DFT results

Task: estimate the MS-B86bl result for sulfur incorporated on the oxygen sublattice (6-fold site) in K3NO3 (I4cm) (1 out of 12).
Answer: substitutional energy 0.10 eV